Simulation summary

Calculations on MgScRuIrZn2 [P1] with PBEsol yield a volume of 15.0 Å³/atom.
With r2SCAN, we obtain for K5AuO2Te [P4/mmm] a volume of 29.7 Å³/atom.
Calculations on BaSrUNiO6 [F-43m] with HISS yield a volume of 13.9 Å³/atom.
Calculations on Rb2CuAuO4 [Amm2] with r2SCAN yield a volume of 20.7 Å³/atom.